Simulation summary

When Hf6SnSi in Pm-3 (on the lattice of Hf6WSi) is calculated with HSE, the average DOS within approximately ±0.2 eV of the Fermi level is 0.911 states/eV per atom, the arithmetic mean of the Voigt and Reuss shear moduli is 51.24 GPa, the Young's modulus (Voigt–Reuss–Hill average) is 135.7 GPa, the elastic tensor component C11 is 251.6 GPa, the elastic tensor component C12 is 66.70 GPa and the elastic tensor component C44 is 33.76 GPa. When MnV5B8 in C2 is calculated with GGA-PBEsol, the lattice parameter along the a axis is 4.191 angstrom, the lattice constant b is 13.07 angstrom, the c is 4.191 angstrom, the density is 5.731 g/cm^3, the average nearest-neighbor distance is 1.936 angstrom and the lattice parameter β (conventional cell) is 90.56 deg. We ran GGA-PBEsol on PbHfSiO5 in C2/c (-1.5% biaxial strain in the (100) plane) and found that its V/N is 13.2 Å3/atom. We ran r²SCAN on wurtzite GaAs ((11-20) plane strained biaxially by +3%, remaining dimensions unchanged) and found that its calculated electronic band gap is 0.33 eV. Experimentally, GaAs (phase not stated) has a band gap of 1.43 eV (low-temperature grown).